SiAsN<sub>3</sub> (P2<sub>1</sub>)
functional: r2SCAN+rVV10
crystal density: 3.93 g/cc
E<sub>hull</sub> (compound itself excluded from the hull): 366 meV per atom
E<sub>coh</sub> per atom: 4.72 eV atom⁻¹

Fe<sub>4</sub>O<sub>5</sub> (Cmcm)
functional: r2SCAN
remark: the magnetic order is undecided
total magnetic moment per atom: 0.49 μB per atom